Calculated properties

Within optB88-vdW//rev-vdW-DF2, the elementary step CHCHCHCHCHO* + O* → CHCCHCHCHO* + OH* on Mo(110) (remark: not checked against measurements) is found to have a reaction energy (each species adsorbed separately) of 0.46 eV.

the elementary step RuF5* + Zn* → RuF4* + ZnF* on Ru(0001) was studied in optB88-vdW//rev-vdW-DF2 (remark: this method puts whole depositions too far uphill), where its reaction energy (each species adsorbed separately) equals -0.55 eV.